First-principles data

When the H-H pair (interstitial H) in Cu (Fm-3m) (108-site supercell, 4.38 Å apart, sharing no host neighbours, each H beside 6 Cu) is calculated with r2SCAN, the excess relaxation volume of the pair over the two separated defects combined is 0.0 Å^3, the max. displacement of a matrix atom is 0.04 Å, the partial charge on hydrogen from Bader analysis is -0.28 e and the shortest H-Cu interatomic distance is 1.82 Å.